First-principles data

Within HSE, Cd on Ga's site next to Mg on Ga's site in zinc-blende GaP (F-43m) (charge -1, spin 1/2, about Cs symmetry, nucleus: P with 4 Ga at 2.35 to 2.37 Å, 3.75 Å from the atom with the most spin, mean of 2 alike) is found to have a spin density integrated over the atom's Voronoi cell of 0.021 electrons, a PAW-sphere s spin population of the atom of 0.001 electrons and a N_p↑ − N_p↓ in the atom's PAW sphere of 0.013 electrons.
Cr replacing Ti in Si3 Ti5 (P6₃/mcm, #193) (the lowest of the inequivalent sites, rich limits set by the pure elements or spontaneous vacancies, ignoring other compounds) was studied in r²SCAN (remark: not checked against measurements), where its Cr impurity formation energy in the Ti-rich limit, referenced to bulk Cr equals 0.74 eV and its Cr impurity formation energy in the Si-rich limit, referenced to bulk Cr equals -0.57 eV.